Calculated properties

| compound | space group | system | method | remark | result |
|---|---|---|---|---|---|
| AuRu$_4$Ta | F-43m | in the unit cell of TaFe$_4$Au | DFT-PBEsol | - | mean nearest-neighbor separation 2.499 angstrom; ⟨d⟩ from the Ru site to its 6 NNs 2.367 angstrom |
| CrSbO$_4$ | Cmmm | - | DFT (r2SCAN) | - | net magnetic moment μ 0.5 μB per atom |
| HgCu$_2$O$_3$ | C2/m | - | DFT-PBEsol | - | density of electronic states g(E) within roughly 0.4 eV on either side of the Fermi level 0.556 states/eV per atom |
| Cu$_5$Ti | F-43m | +1.5% strain along [110], no Poisson relaxation | DFT (LDA) | - | density of electronic states g(E) within roughly 0.2 eV on either side of the Fermi level 0.710 states/eV per atom |
| CuSrTeO$_6$ | P-31c | (0001) biaxial strain, ε = +2.4% | DFT (r2SCAN) | - | a 5.224 angstrom; unit-cell edge length c 10.58 angstrom; mass density 4.978 g/cm3; mean nearest-neighbor separation 2.004 angstrom; minimum first-shell coordination distance d$_{min}$ of Te 1.931 angstrom; maximum distance from Te to its first-shell neighbors 1.931 angstrom |
| RaAs$_2$O$_6$ | P-31m | +2.4% strain along [1-100], no Poisson relaxation | DFT (r2SCAN) | doubtful | reciprocal of the direction-averaged inverse hole effective mass 2.432 m₀ |
| CaRb$_2$Cl$_2$I$_2$ | I4/mmm | - | rSCAN | - | ΔH$_f$ -2.2 eV/atom |
| Sr2Cr2O5 | Pmmm | spins ferromagnetic | DFT (LDA) | - | cell volume per atom 12 Å^3/atom |
| HfSrS$_3$ | I4/mcm | - | DFT-PBEsol | - | cell volume per atom 23 Å^3/atom |
| C5H5ClIAs | P21/m, monoclinic | at a pressure of 3 GPa | rVV10 | doubtful: the cell isn't fully relaxed | reciprocal of the direction-averaged inverse hole effective mass 1.773 m₀ |
| Sn$_6$AuCo | R-3 | - | hybrid DFT (HSE06) | - | density of electronic states g(E) within roughly 0.2 eV on either side of the Fermi level 0.412 states/eV per atom |
| Ga$_4$SiC$_4$ | P6$_3$mc | - | SevenNet-l3i5 (machine-learned potential) | - | second-order elastic constant C$_{44}$ 75.32 GPa; Poisson's ratio from the Hill-averaged bulk and shear moduli 0.260; polycrystalline P-wave velocity 6.994 km/s; v$_t$ (polycrystal) 3.984 km/s; θ$_D$ from the mean sound velocity 574.8 K |